Relaxed structures from a DFT study of Al(CH3)2Cl adsorbed on Al-terminated γ-TiAl(110) precovered with 17.5 F per nm²

They can include metastable forms and reference structures, such as a clean host or a free molecule. Learned potentials proposed many of the starting structures, and made any amorphous part.

A slab (Al49C2ClF24H6Ti36), relaxed in rev-vdW-DF2 with the first 48 atoms held:
118
Lattice="12.1905 0 0 -4.0635 11.2331 0 0 0 27.5" pbc="T T F"
Al 0 1.404 6
Al 4.064 1.404 6
Al 8.127 1.404 6
Al 0 4.212 6
Al 4.064 4.212 6
Al 8.127 4.212 6
Al 0 7.021 6
Al 4.064 7.021 6
Al 8.127 7.021 6
Al 0 9.829 6
Al 4.064 9.829 6
Al 8.127 9.829 6
Ti 2.032 0 7.404
Ti 6.095 0 7.404
Ti 10.159 0 7.404
Ti 2.032 2.808 7.404
Ti 6.095 2.808 7.404
Ti 10.159 2.808 7.404
Ti -2.032 5.617 7.404
Ti 2.032 5.617 7.404
Ti 6.095 5.617 7.404
Ti -2.032 8.425 7.404
Ti 2.032 8.425 7.404
Ti 6.095 8.425 7.404
Al 0 1.404 8.808
Al 4.064 1.404 8.808
Al 8.127 1.404 8.808
Al 0 4.212 8.808
Al 4.064 4.212 8.808
Al 8.127 4.212 8.808
Al 0 7.021 8.808
Al 4.064 7.021 8.808
Al 8.127 7.021 8.808
Al 0 9.829 8.808
Al 4.064 9.829 8.808
Al 8.127 9.829 8.808
Ti 2.032 0 10.212
Ti 6.095 0 10.212
Ti 10.159 0 10.212
Ti 2.032 2.808 10.212
Ti 6.095 2.808 10.212
Ti 10.159 2.808 10.212
Ti -2.032 5.617 10.212
Ti 2.032 5.617 10.212
Ti 6.095 5.617 10.212
Ti -2.032 8.425 10.212
Ti 2.032 8.425 10.212
Ti 6.095 8.425 10.212
Al -0.007 1.386 11.601
Al 4.063 1.361 11.646
Al 8.146 1.431 11.639
Al 0.018 4.225 11.649
Al 4.04 4.193 11.59
Al 0.026 7.045 11.642
Al 4.076 7.019 11.563
Al 8.102 7.011 11.644
Al 4.079 9.848 11.582
Al 8.087 9.824 11.597
Al 8.129 4.198 11.668
Al 0.032 9.841 11.704
Ti 10.229 2.746 12.921
Ti 2.022 2.798 12.874
Ti 2.111 5.635 12.936
Ti 10.131 5.622 12.899
Ti -2.144 8.489 12.932
Ti -2.138 11.207 12.927
Ti 6.258 0.035 13.022
Ti 5.895 2.813 13.039
Ti 6.001 5.628 12.98
Ti 2.198 8.419 12.96
Ti 6.041 8.436 13.031
Ti 6.102 11.184 13.001
Al 7.86 4.313 14.369
F 2.234 1.407 14.534
F -1.826 7.042 14.535
Al 0.004 7.047 14.455
Al 0.17 9.842 14.452
F 1.907 4.144 14.585
Al 0.071 4.156 14.574
F 10.41 4.297 14.602
F 2.615 6.988 14.595
F 2.012 9.82 14.644
F -2.571 9.864 14.601
Al 4.074 1.541 14.658
F 6.937 1.19 14.829
Al 4.48 6.88 15.068
Al 7.268 6.959 15.088
Al 7.782 9.798 15.056
Al 11.15 1.391 15.199
Al 4.97 4.01 15.31
Al 5.046 9.637 15.27
F 8.296 3.118 15.701
F 8.327 5.594 15.651
F 0.141 5.669 15.661
F 0.047 8.442 15.667
F 0 11.193 15.67
F -0.078 2.853 15.844
F 8.306 8.223 15.892
F 0.062 0.167 15.951
F 3.952 5.375 15.985
Al 8.188 1.375 16.081
F 3.921 2.668 16.116
F 4.067 8.325 16.109
F 4.115 10.832 16.252
F 6.041 6.8 16.374
F 6.417 9.718 16.439
F 9.926 1.455 16.605
F 6.004 4.066 16.818
Cl 7.11 1.548 18.043
H 8.968 4.531 18.11
Al 6.53 3.806 18.528
C 8.188 4.772 18.847
H 8.019 5.86 18.799
H 4.175 3.023 19.171
C 4.942 3.659 19.64
H 4.489 4.649 19.811
H 8.593 4.55 19.847
H 5.167 3.233 20.631

A slab (Al49C2ClF24H6Ti36), relaxed in rev-vdW-DF2 with the first 48 atoms held:
118
Lattice="12.1905 0 0 -4.0635 11.2331 0 0 0 27.5" pbc="T T F"
Al 0 1.404 6
Al 4.064 1.404 6
Al 8.127 1.404 6
Al 0 4.212 6
Al 4.064 4.212 6
Al 8.127 4.212 6
Al 0 7.021 6
Al 4.064 7.021 6
Al 8.127 7.021 6
Al 0 9.829 6
Al 4.064 9.829 6
Al 8.127 9.829 6
Ti 2.032 0 7.404
Ti 6.095 0 7.404
Ti 10.159 0 7.404
Ti 2.032 2.808 7.404
Ti 6.095 2.808 7.404
Ti 10.159 2.808 7.404
Ti -2.032 5.617 7.404
Ti 2.032 5.617 7.404
Ti 6.095 5.617 7.404
Ti -2.032 8.425 7.404
Ti 2.032 8.425 7.404
Ti 6.095 8.425 7.404
Al 0 1.404 8.808
Al 4.064 1.404 8.808
Al 8.127 1.404 8.808
Al 0 4.212 8.808
Al 4.064 4.212 8.808
Al 8.127 4.212 8.808
Al 0 7.021 8.808
Al 4.064 7.021 8.808
Al 8.127 7.021 8.808
Al 0 9.829 8.808
Al 4.064 9.829 8.808
Al 8.127 9.829 8.808
Ti 2.032 0 10.212
Ti 6.095 0 10.212
Ti 10.159 0 10.212
Ti 2.032 2.808 10.212
Ti 6.095 2.808 10.212
Ti 10.159 2.808 10.212
Ti -2.032 5.617 10.212
Ti 2.032 5.617 10.212
Ti 6.095 5.617 10.212
Ti -2.032 8.425 10.212
Ti 2.032 8.425 10.212
Ti 6.095 8.425 10.212
Al 0.003 1.39 11.595
Al 4.039 1.365 11.647
Al 8.169 1.441 11.624
Al 0.007 4.248 11.622
Al 4.036 4.215 11.608
Al 8.09 4.207 11.633
Al 4.086 7.02 11.572
Al 8.091 9.803 11.592
Al 4.092 9.853 11.598
Al 8.114 6.984 11.657
Al 0.02 7.062 11.669
Al 0.003 9.818 11.675
Ti 6.171 0.003 12.921
Ti 1.992 2.833 12.864
Ti 2.082 5.664 12.892
Ti 2.168 8.429 12.897
Ti -2.149 11.182 12.925
Ti 10.164 0.001 13.029
Ti 10.344 2.774 13.027
Ti -1.902 5.644 12.997
Ti 6.027 5.619 13.011
Ti -2.116 8.419 12.953
Ti 6.064 8.426 13.027
Ti 5.876 2.834 13.056
F 9.29 4.286 14.333
F 6.865 1.307 14.434
Al 0.065 9.762 14.414
F 2.18 1.423 14.521
F 1.799 4.246 14.521
F 2.511 7.029 14.5
F -2.064 7.087 14.626
F -2.641 9.83 14.584
F 1.884 9.777 14.591
Al 4.011 1.542 14.652
Al -0.047 4.187 14.666
Al 4.372 6.979 15.04
Al 8.669 1.318 15.082
Al 7.526 4.295 15.05
Al 7.715 9.893 15.095
Al 11.425 1.614 15.242
Al 4.791 4.032 15.244
Al 7.144 7.069 15.222
Al 4.953 9.797 15.229
F -0.138 8.399 15.621
F -0.056 11.169 15.6
Al -0.599 6.604 15.692
F 8.106 2.822 15.911
F 3.845 5.432 15.902
F 0.137 0.206 15.957
F 8.099 5.727 16.019
F 8.167 8.348 16.011
F 3.899 8.508 15.962
F 3.841 2.689 16.108
F 0.166 2.946 16.093
F 4.018 11.125 16.069
F 10.077 1.503 16.412
F 6.122 4.144 16.418
F 5.797 6.987 16.399
F 6.29 9.878 16.423
F -1.661 6.675 17.14
Cl 1.114 6.305 17.393
H -1.175 3.826 18.459
Al -0.776 6.35 18.748
H -0.558 8.874 19.146
C -1.234 4.54 19.295
H 9.932 4.49 19.7
C -0.798 8.003 19.775
H -0.56 4.17 20.084
H -1.786 8.183 20.227
H -0.067 7.983 20.597

A slab (Al49C2ClF24H6Ti36), relaxed in rev-vdW-DF2 with the first 48 atoms held:
118
Lattice="12.1905 0 0 -4.0635 11.2331 0 0 0 27.5" pbc="T T F"
Al 0 1.404 6
Al 4.064 1.404 6
Al 8.127 1.404 6
Al 0 4.212 6
Al 4.064 4.212 6
Al 8.127 4.212 6
Al 0 7.021 6
Al 4.064 7.021 6
Al 8.127 7.021 6
Al 0 9.829 6
Al 4.064 9.829 6
Al 8.127 9.829 6
Ti 2.032 0 7.404
Ti 6.095 0 7.404
Ti 10.159 0 7.404
Ti 2.032 2.808 7.404
Ti 6.095 2.808 7.404
Ti 10.159 2.808 7.404
Ti -2.032 5.617 7.404
Ti 2.032 5.617 7.404
Ti 6.095 5.617 7.404
Ti -2.032 8.425 7.404
Ti 2.032 8.425 7.404
Ti 6.095 8.425 7.404
Al 0 1.404 8.808
Al 4.064 1.404 8.808
Al 8.127 1.404 8.808
Al 0 4.212 8.808
Al 4.064 4.212 8.808
Al 8.127 4.212 8.808
Al 0 7.021 8.808
Al 4.064 7.021 8.808
Al 8.127 7.021 8.808
Al 0 9.829 8.808
Al 4.064 9.829 8.808
Al 8.127 9.829 8.808
Ti 2.032 0 10.212
Ti 6.095 0 10.212
Ti 10.159 0 10.212
Ti 2.032 2.808 10.212
Ti 6.095 2.808 10.212
Ti 10.159 2.808 10.212
Ti -2.032 5.617 10.212
Ti 2.032 5.617 10.212
Ti 6.095 5.617 10.212
Ti -2.032 8.425 10.212
Ti 2.032 8.425 10.212
Ti 6.095 8.425 10.212
Al 0.003 1.39 11.595
Al 4.039 1.365 11.647
Al 8.169 1.441 11.624
Al 0.007 4.248 11.621
Al 4.036 4.216 11.608
Al 8.09 4.207 11.632
Al 4.086 7.02 11.571
Al 8.091 9.803 11.592
Al 4.092 9.853 11.598
Al 8.114 6.984 11.657
Al 0.02 7.063 11.668
Al 0.003 9.819 11.675
Ti 6.171 0.003 12.921
Ti 1.992 2.833 12.864
Ti 2.082 5.665 12.892
Ti 2.168 8.429 12.897
Ti -2.149 11.182 12.925
Ti 10.164 0.001 13.029
Ti 10.344 2.774 13.026
Ti -1.9 5.644 12.998
Ti 6.027 5.619 13.011
Ti -2.116 8.42 12.952
Ti 6.063 8.426 13.027
Ti 5.876 2.834 13.056
F 9.289 4.287 14.332
F 6.865 1.307 14.433
Al 0.065 9.762 14.414
F 2.18 1.423 14.52
F 1.799 4.246 14.52
F 2.511 7.03 14.499
F -2.065 7.088 14.626
F -2.642 9.83 14.583
F 1.884 9.777 14.59
Al 4.011 1.542 14.651
Al -0.047 4.186 14.664
Al 7.525 4.295 15.05
Al 4.372 6.979 15.039
Al 8.669 1.318 15.082
Al 7.715 9.893 15.094
Al 11.425 1.613 15.241
Al 4.791 4.032 15.243
Al 7.144 7.069 15.221
Al 4.952 9.797 15.228
F -0.136 8.399 15.62
F -0.055 11.169 15.599
Al -0.599 6.605 15.689
F 8.106 2.823 15.911
F 3.845 5.432 15.9
F 0.137 0.206 15.957
F 8.099 5.727 16.018
F 8.166 8.349 16.011
F 3.899 8.508 15.962
F 3.841 2.689 16.107
F 0.166 2.946 16.091
F 4.018 11.126 16.069
F 10.077 1.504 16.411
F 6.122 4.144 16.418
F 5.797 6.987 16.399
F 6.29 9.878 16.422
F -1.659 6.676 17.139
Cl 1.115 6.295 17.388
H -1.198 3.819 18.429
Al -0.775 6.336 18.744
H -0.544 8.857 19.167
C -1.242 4.522 19.275
H 9.929 4.477 19.691
C -0.787 7.979 19.786
H -0.561 4.137 20.051
H -1.772 8.158 20.245
H -0.051 7.944 20.605

A slab (Al48F24Ti36), relaxed in rev-vdW-DF2 with the first 48 atoms held:
108
Lattice="12.1905 0 0 -4.0635 11.2331 0 0 0 27.5" pbc="T T F"
Al 0 1.404 6
Al 4.064 1.404 6
Al 8.127 1.404 6
Al 0 4.212 6
Al 4.064 4.212 6
Al 8.127 4.212 6
Al 0 7.021 6
Al 4.064 7.021 6
Al 8.127 7.021 6
Al 0 9.829 6
Al 4.064 9.829 6
Al 8.127 9.829 6
Ti 2.032 0 7.404
Ti 6.095 0 7.404
Ti 10.159 0 7.404
Ti 2.032 2.808 7.404
Ti 6.095 2.808 7.404
Ti 10.159 2.808 7.404
Ti -2.032 5.617 7.404
Ti 2.032 5.617 7.404
Ti 6.095 5.617 7.404
Ti -2.032 8.425 7.404
Ti 2.032 8.425 7.404
Ti 6.095 8.425 7.404
Al 0 1.404 8.808
Al 4.064 1.404 8.808
Al 8.127 1.404 8.808
Al 0 4.212 8.808
Al 4.064 4.212 8.808
Al 8.127 4.212 8.808
Al 0 7.021 8.808
Al 4.064 7.021 8.808
Al 8.127 7.021 8.808
Al 0 9.829 8.808
Al 4.064 9.829 8.808
Al 8.127 9.829 8.808
Ti 2.032 0 10.212
Ti 6.095 0 10.212
Ti 10.159 0 10.212
Ti 2.032 2.808 10.212
Ti 6.095 2.808 10.212
Ti 10.159 2.808 10.212
Ti -2.032 5.617 10.212
Ti 2.032 5.617 10.212
Ti 6.095 5.617 10.212
Ti -2.032 8.425 10.212
Ti 2.032 8.425 10.212
Ti 6.095 8.425 10.212
Al 0.003 1.395 11.596
Al 4.04 1.363 11.65
Al 8.173 1.439 11.625
Al 4.043 4.209 11.609
Al 8.087 4.199 11.63
Al 0.002 4.264 11.635
Al 4.095 7.018 11.572
Al 8.106 6.994 11.638
Al 8.093 9.808 11.59
Al 4.096 9.854 11.601
Al 0.013 7.049 11.685
Al 0.002 9.813 11.682
Ti 1.986 2.832 12.869
Ti -2.01 5.638 12.945
Ti 2.111 5.656 12.891
Ti 2.179 8.413 12.896
Ti -2.15 11.182 12.924
Ti 2.107 11.231 12.918
Ti 10.177 0.008 13.03
Ti 10.355 2.793 13.047
Ti 6.049 5.617 13.026
Ti -2.121 8.42 12.956
Ti 6.069 8.429 13.023
Ti 5.883 2.826 13.061
F 6.875 1.303 14.426
F 9.341 4.292 14.384
Al 0.075 9.7 14.437
F 2.189 1.42 14.521
F 1.81 4.25 14.523
F 2.513 7.016 14.508
F -2.076 7.051 14.636
F -2.637 9.826 14.586
F 1.896 9.773 14.578
Al 4.019 1.535 14.655
Al -0.026 4.232 14.764
Al 4.375 6.962 15.042
Al 8.678 1.318 15.086
Al 7.545 4.299 15.07
Al 7.72 9.897 15.101
Al 7.147 7.053 15.238
Al 4.957 9.792 15.224
Al 11.439 1.627 15.258
Al 4.798 4.035 15.253
F -0.047 8.325 15.632
F -0.055 11.143 15.575
Al -0.726 6.594 15.788
F 8.106 2.814 15.916
F 3.836 5.425 15.925
F 0.144 0.207 15.958
F 8.112 5.728 16.046
F 8.166 8.345 15.997
F 3.902 8.502 15.951
F 3.852 2.679 16.108
F 0.196 2.935 16.126
F 4.023 11.12 16.061
F 10.081 1.499 16.413
F 6.13 4.144 16.422
F 5.792 6.982 16.403
F 6.294 9.875 16.418
F -1.321 6.669 17.337
